ωB97X-D3(BJ) gives gaseous SeH(NHtBu) (name: (tert-butylamido)hydridoselenium) a Hirshfeld partial charge on selenium of 0.03 e, a q_Hirshfeld(terminal H on central Se) of 0.02 e and a net Hirshfeld charge of the tert-butylamide ligand of -0.05 e.